First-principles data

formula & space group & theory & result \\
\hline
Pb$_7$Ir$_3$ & Im-3m & DFT (r2SCAN) & energy of formation 0.08 eV per atom \\
RbBa3Ge4 & Pmm2 & DFT (r2SCAN) & volume 33.6 Å³ per atom \\
Cu$_2$Sr & Imma & DFT (r2SCAN) & energy of formation 0.01 eV per atom \\
AuNaTe & Cmme & DFT (r2SCAN) & density 6.22 g/cm³; energy above competing phases 23 meV/atom; cohesive energy 2.86 eV/atom \\